Calculations on the reactant complex of the gas-phase reaction HfCpCl3 + SiCl(OSiH3)3 → HfCl4 + Si(OSiH3)3(cyclo[CHCHCHCHCH]) (singlet; second reactant: a molecular model of a chloride; surface modeled: silica) with ωB97M-V//ωB97X-D3(BJ) (remark: not checked against measurements) yield a ΔH_298 with respect to the isolated reactants of -29.9 kJ/mol.
With r2SCAN+rVV10//rev-vdW-DF2, we obtain for Co(CO)2(ads) on (Co,Si)-terminated CoSi(100) with SiCl(ads) already present at 8.5 nm⁻² (A = 1.17 nm²) (remark: the same calculation in rev-vdW-DF2 missed its lab check on clean surfaces; the layer rearranges into a higher form than its reference, and a lower one may exist; the search may have missed a lower arrangement of the layer; the slab's lower magnetic state isn't used) a ΔE_form (ref. Co(s), CH4(g), H2O(g), H2(g)) of 4.14 eV and a change in E_ads with respect to the pristine surface (positive = less strongly bound) of 1.19 eV.
With transition-state theory on ωB97M-V//r2SCAN+rVV10, we obtain for (cyclopentadienyl)tris(dimethylamido)hafnium adsorbed on a full inhibitor layer of acetylacetone (enol) (bound by Hacac + OH* → C5H7O2* + H2O; 3.3 per nm²), less one molecule per cell, on amorphous HfO2 with 6.7 OH per 100 Å² of surface (supercell area of 1.19 nm²) (remark: not checked against measurements; one patch of a glass that a learned potential made; with estimated vibrations) a log10 of the rate constant for non-dissociative desorption in s⁻¹ at 150 °C of 10.5 and a log10 of the rate constant for non-dissociative desorption in s⁻¹ at 250 °C of 12.2.
Calculations on the reaction AlMe2(OiPr) → AlMe(OiPr)* + Me* (AlMe2(OiPr) = isopropoxodimethylaluminium) at a full inhibitor layer of butanethiol (bound by BuSH → C4H9S* + ½ H2; 5.7 per nm²), less one molecule per cell, on bare Ru(0001) slab (at a gas pressure of 10 Pa, in a 1.57 nm² simulation cell) with transition-state theory on r2SCAN+rVV10 (remark: not checked against measurements; from a constrained structure, not a true saddle; the product can fall back, so it assumes a further step that takes 1 s; the top may be a constrained point on the way into the layer; with estimated vibrations) yield a log10 of the net rate per site in s⁻¹ at 150 °C, ignoring competing reactions of 1.1, a log10 of the net rate per site in s⁻¹ at 250 °C, ignoring competing reactions of -1.7 and a log10 of the net rate per site in s⁻¹ at 350 °C, ignoring competing reactions of -3.9.
With r2SCAN+rVV10, we obtain for a single Mo adatom on the Co_0.75Cr_0.25 top layer of Co(0001) (remark: this method missed its lab check on metal adatoms; the added element's arrangement is assumed) an E_ad, free-atom reference (negative for exothermic adsorption) of -3.753 eV.
With PBEsol ΔSCF on r2SCAN geometries, we obtain for a Ge vacancy defect (Vac(Ge)) in zinc blende GeSi (an ordered alloy, charge 0, atom: Ge with 4 Si at 2.41 to 2.56 Å, 3.6 Å from the defect) (remark: such values missed their lab check; metastable, as the same atoms form a lower defect; one k-point can split like atoms by about 0.3 eV) a ΔE_B(Ge 2p) relative to the perfect crystal of -0.06 eV.
With rev-vdW-DF2, we obtain for TaNBr4 adsorbed on N-terminated ε-TaN(10-11) (remark: this method missed its lab check; some starts fell apart, so it may be short-lived) a ΔE_form (ref. Ta(s), HBr(g), NH3(g), H2(g)) of -8.76 eV.
With ωB97X-D3(BJ), we obtain for gaseous Ni(C2Me2)(CO)3 (name: (2-butyne)tricarbonylnickel) a Hirshfeld partial charge on nickel of -0.06 e, a Hirshfeld charge on the 2-butyne ligand of 0.11 e, a minimum Hirshfeld charge on a single CO ligand of -0.02 e and a highest net charge on an individual carbonyl ligand from Hirshfeld population analysis of -0.01 e.
Calculations on SiClN(C(CH3)(NCH3))(CH3) adsorbed on Si-terminated MnP-type RhSi(011) (axes b < a < c) with rev-vdW-DF2 yield a closest N(ads)–Si(surf) contact of 1.87 Å, a closest Si(ads)–Rh(surf) contact of 2.30 Å, a longest intra-adsorbate C-N bond length of 1.47 Å, an adsorbate C–C bond length of 1.50 Å, a N-Si bond length of the adsorbed species of 1.83 Å and a Si-Cl bond length of the adsorbed species of 2.12 Å.
With r2SCAN+rVV10, we obtain for Mo(CO)6 adsorbed on amorphous WO3 with an OH density of 4.1 nm⁻², as a model of native W oxide (supercell area of 1.46 nm²) (remark: one patch of a glass that a learned potential made) a μ_cell(after adsorption) − μ_cell(before adsorption), positive for the positive end outward of 0.15 e Å, a ΔE_ZPE of adsorption of 0.02 eV and a molar entropy of adsorption (harmonic) at 250 °C and 1 bar of -168 J/(mol K).
With rev-vdW-DF2, we obtain for Ag_4 adsorbed on pristine β-Si3N4(0001) (lowest-energy structure found, unreacted with the surface) (remark: the same calculation in r2SCAN+rVV10 missed its lab check; the surface is metastable, as it has a lower form) a per-atom dissociation energy of the supported cluster into isolated adatoms of 0.31 eV, an E_detach (one atom to an isolated adatom) of 0.43 eV, an excess energy per atom relative to the bulk metal of 0.39 eV, a per-atom atomisation energy of the adsorbed cluster into gas-phase atoms, leaving the clean slab of 2.37 eV and an E_frag (2 + 2 atoms, fragments adsorbed) of 0.29 eV.
With GGA-PBEsol, we obtain for the band of the antisymmetric Si-O stretch of O bonded to two Si (one mode per cell) at the reacting site after the step O-H* + SiMe3Cl → O-SiMe2Cl* + CH4 on (101) surface of α-cristobalite SiO2 with 4.9 Q³ silanols/nm² (simulation cell of 1.6 nm²) (remark: not checked against measurements; the product may have lower forms) an I_IR per cell (E ⊥ surface) of 330 km/mol.
Calculations on the dissociation of Mo(N(CH3)2)4* into Mo(CH3NCH2)(N(CH3)2)3* and H* on Mo(110) with 14.3 preadsorbed Si atoms per nm² (A = 1.75 nm²) with optB88-vdW//rev-vdW-DF2 (remark: this method puts whole depositions too far uphill; includes a transfer of charge that depends on the cell, and is probably overstated; an adsorbed state may be short-lived; the surface itself rearranges) yield a reaction energy with each species adsorbed separately of -1.45 eV.
Calculations on a surface Ir atom (bonded to 9 Ir, and to C of the adsorbate; 1.1 Å below the adsorbate-free surface's top heavy atom) beside the adsorbed product of the step RuCp2 → C10H9Ru* + H* (RuCp2 dissociates at a C-H bond of a ring) on Ir(111) slab with a p(2×2) array of O adatoms in threefold fcc positions (¼ monolayer) (adsorption density 0.98 nm⁻²) with PBEsol ΔSCF on r2SCAN+rVV10 geometries (remark: its lab check passed, but had no case like this; the product may have lower forms) yield an Ir 4f7/2 binding energy (referenced to the Fermi level, calibrated to one measured line) of 60.47 eV and a binding energy offset of the iridium 4f7/2 photoemission peak from the substrate's own peak of -0.34 eV.
With ωB97M-V//ωB97X-D3(BJ), we obtain for the gas-phase dissociative ionization e⁻ + SiMe(OH)3 → SiMe(OH)2 + OH⁺ + 2 e⁻ (remark: not checked against measurements) a thermodynamic threshold (T = 0 K) of 18.83 eV.
Calculations on LiIr in P-6m2 with TASK (remark: not checked against measurements) yield a resistivity–mean free path product for transport along a, constant-λ approximation of 5.36 ×10⁻¹⁶ Ω m², a resistivity–mean free path product for transport along c, constant-λ approximation of 1220 ×10⁻¹⁶ Ω m² and a direction-averaged ρ₀λ product (constant mean free path approximation) of 8.02 ×10⁻¹⁶ Ω m².
Calculations on the gas-phase reaction SeH(SH)⁻ → Se(SH) + H⁻ with ωB97M-V//ωB97X-D3(BJ) (remark: not checked against measurements) yield a dissociation energy at 0 K of 2.96 eV.
With r2SCAN ΔSCF on r2SCAN+rVV10 geometries, we obtain for an F atom (bonded to Mo, and to Cu of the surface; one of 3 alike) of intact adsorbed MoF6 on Cu(111) (clean surface) (adsorption density 1.14 nm⁻²) (remark: its lab check passed, but had no case like this) a F 1s binding energy (referenced to the Fermi level, calibrated to one measured line) of 683.86 eV.
With scalar-relativistic CCSD(T), we obtain for a single gas-phase pair of neutral F and Co atoms (lowest electronic state found, head-on collision, vs. center-of-mass energy) (remark: not checked against measurements) a closest-approach distance at 1 eV of 1.310 Å, a closest-approach distance at 3 eV of 1.260 Å, a closest-approach distance at 10 eV of 1.149 Å, a closest-approach distance at 30 eV of 0.989 Å, a closest-approach distance at 100 eV of 0.764 Å and a closest-approach distance at 300 eV of 0.567 Å.
With r2SCAN-D4//ωB97X-D3(BJ), we obtain for the gas-phase reaction HfCpCl3 + SiH(NH2)3 → HfHCl3 + Si(NH2)3(cyclo[CHCHCHCHCH]) (second reactant: a molecular model of a hydride on nitride; surface modeled: silicon nitride) (remark: not checked against measurements; the saddle lies below the separated products; another of the model's groups binds in the highest saddle, which may lie too low) an enthalpy barrier at 298 K with respect to the free reactants on the singlet potential energy surface of 114.2 kJ/mol.
Calculations on a Zn interstitial (Zn(i)) in cubic diamond (C) (q = -1, spin S = 1/2) with HSE06 (remark: from a small supercell, whose images affect the defect strongly) yield an on-site force constant of Zn along the softest direction of 33.0 eV/Å², an intermediate principal value of the onsite force-constant tensor Φ_ii of the zinc atom of 38.9 eV/Å² and a Zn self-force constant along the stiffest principal axis of 51.9 eV/Å².
With harmonic transition-state theory on RPBE//rev-vdW-DF2, we obtain for CH2N_ads → HCN_ads + H_ads on silicon-terminated Mo5Si3(110) (remark: the barrier may be too low, as DFT didn't follow the whole path) a log10 of the forward rate coefficient in s⁻¹ at 200 °C of 2.5, a log10 of the forward rate coefficient in s⁻¹ at 300 °C of 4.4, a log10 of the forward rate coefficient in s⁻¹ at 400 °C of 5.8 and a base-10 logarithm of the per-site reverse rate constant in s⁻¹ at 300 °C and unit coverages of 6.8.
With r2SCAN ΔSCF on r2SCAN+rVV10 geometries, we obtain for a Ru atom (bonded to 10 C) of gaseous bis(ethylcyclopentadienyl)ruthenium (Ru(EtCp)2) (single molecule in vacuum) (remark: its lab check passed, but lacked some of these elements; less sure for a transition metal in a compound) a core-level Ru 3d5/2 binding-energy shift (relative to Ru bonded to 10 C in gaseous RuCp2) of -0.28 eV, an initial-state part of the Ru 3d5/2 shift (relative to Ru bonded to 10 C in gaseous RuCp2) of -0.11 eV and a final-state (screening) part of the Ru 3d5/2 shift (relative to Ru bonded to 10 C in gaseous RuCp2) of -0.17 eV.
Calculations on a surface O atom (bonded to H and 2 Ga; donating an H bond to O; 0.2 Å below the adsorbate-free surface's top heavy atom) beside reacted hexafluoroacetylacetone (enol) (split into C5HF6O2 (on Ga and O) and H (on O)) on bare β-Ga2O3(010) (coverage 0.73 per nm²) with r2SCAN+rVV10 (remark: the surface is metastable, as it has a lower form; other products may be lower) yield a bond distance R(O–H) of 0.98 Å, a d_min(O–Ga) of 1.87 Å, a length of the longest oxygen–gallium bond of 1.95 Å and a length of the hydrogen bond donated to oxygen, measured between H and the acceptor of 1.69 Å.
Calculations on the reaction CH2NH2* → CH2NH* + H* on Hf/N-terminated HfN(100) with harmonic transition-state theory on r2SCAN+rVV10//rev-vdW-DF2 (remark: the same calculation in rev-vdW-DF2 missed its lab check on barriers; the program warned about an electronic state; the barrier may be too low, as DFT didn't follow the whole path) yield a log10 of the forward rate coefficient in s⁻¹ at 200 °C of 1.9, a log10 of the forward rate coefficient in s⁻¹ at 300 °C of 3.8, a log10 of the forward rate coefficient in s⁻¹ at 400 °C of 5.1 and a base-10 logarithm of the per-site reverse rate constant in s⁻¹ at 300 °C and unit coverages of -1.3.
With GGA-PBEsol, we obtain for the vacancy-mediated Ni self-diffusion jump in Al3Ni in Pnma (jump vector (0.5, 0, -0.39) in fractional coordinates, jump length 3.77 Å) (remark: not checked against measurements; the jump passes through an intermediate minimum) a migration energy E_m of 2.93 eV.
With a collision-limit estimate on PBE0-D3(BJ), we obtain for the gas-phase reaction SnH(NMe2)3 → SnH(NMe2)2 + NMe2 (remark: not checked against measurements) a log10 of the upper-bound first-order rate constant (s⁻¹) in the high-pressure limit at 200 °C of -4.4, a log10 of the upper-bound first-order rate constant (s⁻¹) in the high-pressure limit at 300 °C of -0.1 and a log10 of the upper-bound first-order rate constant (s⁻¹) in the high-pressure limit at 400 °C of 3.0.
With scalar-relativistic LDA, we obtain for a single gas-phase pair of neutral O and Nb atoms (lowest electronic state found, classical scattering, repulsive part of the potential, vs. center-of-mass energy) (remark: not checked against measurements) a diffusion cross-section Q⁽¹⁾ at E = 100 eV of 2.47 Å², a diffusion cross-section Q⁽¹⁾ at E = 300 eV of 1.57 Å², a diffusion cross-section Q⁽¹⁾ at E = 1000 eV of 0.788 Å² and a diffusion cross-section Q⁽¹⁾ at E = 3000 eV of 0.354 Å².
With optB88-vdW//r2SCAN+rVV10, we obtain for MoCl5 adsorbed on a full inhibitor layer of trichloro(propyl)silane (bound by Si(nPr)Cl3 + H* → SiC3H7Cl2* + HCl; 2.7 per nm²), less one molecule per cell, on amorphous Al2O3 with 7.2 OH per 100 Å² of surface (supercell area of 1.11 nm²) (remark: not checked against measurements; one patch of a glass that a learned potential made; the slab has a lower form) a molecular adsorption energy (negative if bound) of -1.44 eV.
With r2SCAN + a Boltzmann size-effect model, we obtain for CrB-type ZrAl in Cmcm ((101) top surface, current in that plane and perpendicular to [10-1], single crystal with fully diffuse surfaces) (remark: not checked against measurements; its bulk resistivity comes from a calculation that missed its lab check) a resistivity of a 5 nm wide square wire at 295 K of 101 micro-ohm cm, a resistivity of a 10 nm wide square wire at 295 K of 74.2 micro-ohm cm and a resistivity of a 20 nm wide square wire at 295 K of 61.4 micro-ohm cm.
Calculations on a F–vacancy defect pair (F(i)–Vac(Ge)) in diamond-cubic Ge in Fd-3m (overall spin moment 1 μB when the defect charge is 0, 2 μB when it is -1) with r²SCAN (remark: the spin is unsure; other motions may carry the capture; depends on the cell's size; such barriers missed their lab check, and real ones can be far lower) yield a Marcus-theory energy barrier to hole capture, initial charge -1 of 0.09 eV.
With LAK on r2SCAN geometries, we obtain for an O atom (bonded to 2 Ga and 1 Zn; 3.36 Å from the defect) at an O vacancy holding two H (charge +2; as one H on metal and a hydroxyl; the missing O was bonded to 3 Zn; nearest metals Zn at 1.8 Å, Zn at 2.2 Å, Zn at 2.5 Å, Zn at 3.2 Å and In at 3.7 Å) in non-crystalline InGaZnO4 formed by cooling at 270 kelvin per picosecond (remark: such values missed their lab check; a learned potential made the glass) a ¹⁷O QCC (C_Q) of 3.97 MHz.